aluminum (Fm-3m), Rh_Al; optB86b-vdW on r2SCAN geometries (remark: not checked against measurements); E_sol(Rh) vs. bulk Rh -1.95 eV
interstitial H near the interface of HfO2 on GaAs(110), 6.2 Å into the GaAs from interface 2, the lower (110) face of GaAs against HfO2, bonded to 1 As + 1 Ga at charge +1, bonded to 1 Ga at charge -1; HISS (remark: one site in one model; a metastable level in HSE06; the same calculation in HSE06 missed its lab check); defect transition level (0/-1) above EV of GaAs 0.57 eV
monoclinic HfO2 (P21/c), Al on Hf's site next to Ti on Hf's site, charge 0, spin 1/2, about C1 symmetry; PBEsol on HSE06 geometries (remark: a lower, rearranged state exists); total spin population on the Al atoms -0.01 electrons; total spin population on the Hf atoms -0.02 electrons; total spin population on the O atoms 1.05 electrons; total spin population on the Ti atoms -0.02 electrons
bare Rh(111), O atom (in C3NiO3; bonded to C; O-C 1.14 Å) of the adsorbed product of the step Ni(CO)4 → Ni(CO)3* + CO*, coverage 1.01 per nm²; RPBE ΔSCF on r2SCAN+rVV10 geometries (remark: its lab check passed, but had no case like this; the product may have lower forms; a charge-transfer final state, so the main line may lie higher); binding energy of the O 1s photoemission line (zero at the Fermi level, calibrated using one measured line) 532.52 eV